{"formula": "monoclinic In₂Ga₃Al₂N₇", "sg": "Cm", "case": "Se_N defect (next to 3 Al and 1 Ga), 1 in 21", "xc": "TASK", "calculated widest gap near the Fermi level [eV]": 1.943, "calculated gap between filled and empty levels [eV]": 0.000}
{"formula": "trigonal Y₂H₂BrI₃", "sg": "P3m1", "case": "neutral V_I defect (site 1 of 3), 32-atom cell", "xc": "DD-PBE0", "calculated widest gap near the Fermi level [eV]": 1.996, "calculated gap between filled and empty levels [eV]": 1.522, "net spin moment of the cell [μB]": 1, "largest spin moment on one atom [μB]": 0.141}
{"formula": "triclinic Ca₂NiTe₄O₁₀Cl₂", "sg": "P1̄", "case": "neutral V_Cl defect, 38-atom cell", "xc": "r2SCAN0", "calculated widest gap near the Fermi level [eV]": 2.391, "calculated gap between filled and empty levels [eV]": 2.391, "net spin moment of the cell [μB]": 3, "largest spin moment on one atom [μB]": 1.761}
{"formula": "2H-copper aluminum dioxide", "sg": "P6₃/mmc", "case": "Sb_Cu defect, 1 in 8", "xc": "LDA+U", "remark": "doubtful: the moment doesn't fit the electron count, so bands are partly filled on this k-mesh", "calculated widest gap near the Fermi level [eV]": 0.951, "calculated gap between filled and empty levels [eV]": 0.000}
{"formula": "monoclinic Ag₂HgSiS₂Se₂", "sg": "C2", "xc": "WC", "calculated widest gap near the Fermi level [eV]": 0.337, "calculated gap between filled and empty levels [eV]": 0.337}
{"formula": "Ga₆Te₅Se", "case": "Hg_Ga defect (site 2 of 6) in a sheet, 1 in 18", "xc": "mBEEF", "calculated widest gap near the Fermi level [eV]": 1.376, "calculated gap between filled and empty levels [eV]": 0.217}
{"formula": "Hg3Zn3Se2Te4", "sg": "Cm", "case": "neutral Se vacancy (site 1 of 2), 36-atom cell", "xc": "HSE06", "calculated widest gap near the Fermi level [eV]": 1.059, "calculated gap between filled and empty levels [eV]": 1.059}
{"formula": "monoclinic ordered Sn₀.₂₅Ge₀.₇₅Se₀.₈₇₅Te₀.₁₂₅", "sg": "Pm", "xc": "revTPSS", "calculated widest gap near the Fermi level [eV]": 0.794, "calculated gap between filled and empty levels [eV]": 0.794}
{"formula": "monoclinic Li₂PbGeS₃Se", "sg": "Cm", "case": "neutral Se_Pb defect, 32-atom cell", "xc": "GW (G0W0@r2SCAN)", "calculated widest gap near the Fermi level [eV]": 2.607, "calculated gap between filled and empty levels [eV]": 2.607}
{"formula": "Cs6Li9S2Br13", "sg": "P1", "case": "far pair", "xc": "HSE06", "calculated widest gap near the Fermi level [eV]": 2.717, "calculated gap between filled and empty levels [eV]": 2.197, "net spin moment of the cell [μB]": 2, "largest spin moment on one atom [μB]": 0.574}
{"formula": "Al3As2Sb", "sg": "P1", "xc": "SOGGA", "calculated widest gap near the Fermi level [eV]": 0.831, "calculated gap between filled and empty levels [eV]": 0.831}
{"formula": "monoclinic Zn₂HfO₄", "sg": "C2/m", "xc": "r2SCANh", "calculated widest gap near the Fermi level [eV]": 4.251, "calculated gap between filled and empty levels [eV]": 4.251}